Computed values

* orthorhombic NiSi (space group #62), Pd on the Si site (Pd<sub>Si</sub>): r2SCAN meta-GGA (remark: not checked against measurements) defect formation energy relative to the lowest-energy Pd site at the Ni-rich limit where a native defect becomes spontaneous 0.00 eV, defect formation energy relative to the lowest-energy Pd site at the Si-rich limit where a native defect becomes spontaneous 3.86 eV, relative formation energy of Pd (most stable site = 0) at chemical potentials midway between the two limits 1.76 eV